LaZrRh in I4/mmm by r²SCAN+rVV10 => ΔH_f -0.50 eV per atom
Nb5Si3B in P6_3/mcm, hexagonal by DFT-PBEsol => ΔH_f -0.77 eV per atom
NbNiB in Cmcm by DFT-r2SCAN => shear elastic modulus 149 GPa, modulus of elasticity 374 GPa
K8Na4Sc2Sb(AsF6)F18 in P4/mmm, no spin by r²SCAN+U => cell volume per atom 15.6 Å^3/atom
ilmenite-type zinc metagermanate in R-3, rhombohedral, (0001) surface plane by the study of adsorption in HSE06+D4 (starting from r²SCAN's structures) => OH adsorption energy (HSE06+D4) 2.23 eV
InMo3Te3 in P6_3/m, hexagonal by r²SCAN+rVV10 => ΔH_f -0.28 eV per atom
IrGe32Si31 in P-43m, cubic, (310) surface plane by DFT-r2SCAN => surface formation energy 1.40 J/m^2
LiLa(CN2)2 in P2_1/m, monoclinic, (110) surface plane by DFT-r2SCAN => surface formation energy 0.57 J/m^2
BST50 in P4/mmm, tetragonal, start: r²SCAN by GW (G₀W₀@r²SCAN) => calculated VBM–CBM gap 3.49 eV [experiment: Ba0.5Sr0.5TiO3 (alloy, Pm-3m): optical gap = 3.05 eV (film, spin-coated at 5500 rpm on Si(100), annealed 850 C, reflectance Tauc plot)]
Y2CS in P6_3/mmc, hexagonal by DFT-HSE06 => calculated min. direct gap 0.98 eV, calculated E_gap with SO coupling 0.66 eV, theoretical density 4.82 g/cm^3, formation energy with respect to competing phases 26 meV/atom
Zr5Ti7O24 in Pc, monoclinic by DFT-r2SCAN => incompressibility 177 GPa
ZnInAlS4 in I-4, tetragonal by HSE06's gap, shifted by Allen-Heine-Cardona theory (r²SCAN) and a learned potential's expansion (of a structure that only it relaxed) => renormalised energy gap at 300 K based on r2SCAN phonons 2.98 eV